First-principles data

* Fr4RbBr5 [Immm], (100) surface, 5.1 Å film: SCAN+rVV10 computed electronic band gap 4.45 eV
* SrPtZn (100) [No. 129], film thickness 10.8 Å: HSE06 computed electronic band gap 0.00 eV
* CaRhBi [Pnma], (110) surface, 7.9 Å film: HSE06 computed electronic band gap 0.00 eV
* HfTiAuN (001) [No. 63], film thickness 6.4 Å: PBEsol computed electronic band gap 0.00 eV
* Au₃Cu₃Ga (0001) [No. 176], film thickness 11.2 Å: vdW-DF3-opt1 computed electronic band gap 0.00 eV
* VZrCN (11-20) [No. 166], film thickness 4.6 Å: PBEsol+DMFT computed electronic band gap 0.00 eV
* CdHg4Se2Te3 [R3m], (11-20) surface, 4.5 Å film: HSE12s computed electronic band gap 2.02 eV
* Sc2CoSiGe [C2/m], (010) surface, 5.9 Å film: r²SCAN+rVV10 computed electronic band gap 0.00 eV
* Mn₃FeAl₂B₄ [No. 8]: PBEsol+DMFT computed electronic band gap 0.00 eV
* CaNiAsN [P4/nmm], (100) surface, 3.7 Å film: BEEF-vdW computed electronic band gap 0.00 eV
* ordered Hf₂In₀.₅Ga₀.₅N [No. 187]: HISS computed electronic band gap 0.00 eV
* Sc3Ir2Co [P-3m1], (10-10) surface, 7.7 Å film: HISS computed electronic band gap 0.00 eV